Simulation summary

We ran transition-state theory on optB88-vdW//r2SCAN+rVV10 (no better than guessing on published processes) on the initial uptake of bis(tert-butylimido)bis(dimethylamido)molybdenum with no inhibitor on clean TiN(100) vs. a-Al₂O₃ with 7.2 OH/nm² (precursor at 10 Pa) (remark: r2SCAN+rVV10 missed its lab check on sticking probabilities; first steps on ideal surfaces, not a film's selectivity; one patch of a glass that a learned potential made; the slab has a lower form; this approach missed its lab check on selectivity; uptake on TiN(100) may be too high) and found that its log₁₀ of the uptake selectivity ratio, TiN(100) over Al₂O₃, at 150 °C is 0.0, its log₁₀ of the uptake selectivity ratio, TiN(100) over Al₂O₃, at 250 °C is 0.0 and its log₁₀ of the uptake selectivity ratio, TiN(100) over Al₂O₃, at 350 °C is 0.2.